| Compound | Space group | Case | Method | Remark | Result |
|---|---|---|---|---|---|
| monoclinic ZrO2 | P21/c | Tc on Zr's site, in its lowest form at each charge | DD-r2SCAN | the supercell may bias an open shell's anisotropy; not checked against measurements | lowest principal elastic dipole moment at charge -1 and EF = Ev (positive sign: defect expands the lattice) -5.8 eV; median eigenvalue of Pij for q = -1 and EF = Ev (positive = lattice expansion) 1.0 eV; P_max(q = -1, EF = E_VBM), largest eigenvalue of the elastic dipole tensor (positive = expansion) 5.3 eV |
| interstitial S in the Ru(0001) subsurface | - | S coverage of 1.7 atoms/nm², most favorable site 2.15 to 4.3 Å beneath the surface | rev-vdW-DF2 | this method missed its lab check on pure metals; metastable, as a structure with a displaced host atom lies lower | S absorption energy relative to H2S(g) − H2(g) (negative if exothermic) 4.07 eV; relative energy (on-surface sulfur taken as zero) 6.74 eV |
| F-43m GaAs host with sulfur incorporated at 3.12% of the arsenic lattice positions (6.9×10²⁰ cm⁻³) | - | neutral dopants in a periodic supercell, undoped r2SCAN lattice parameters, without SOC | TASK on r2SCAN geometries | the same calculation in HSE06 missed its lab check; the sampled k-points may miss some valleys | Fermi energy EF above the valence-band maximum (VBM) 2.136 eV; doping-induced increase in optical bandgap 0.657 eV; electron optical mass 0.224 m0; intraband plasma frequency 2.06 eV |
| supported Mo_2 cluster on bare α-MoO3(010) | - | most stable configuration found, no reaction with the surface | r2SCAN+rVV10 | this method missed its lab check | average adatom–adatom binding energy per atom of the cluster, isolated-adatom reference (positive = attractive) 0.37 eV; ΔE for detaching one adatom to infinite separation on the surface 0.74 eV; excess energy per atom relative to the bulk metal 0.80 eV; binding energy per atom relative to free atoms (positive = bound) 5.19 eV |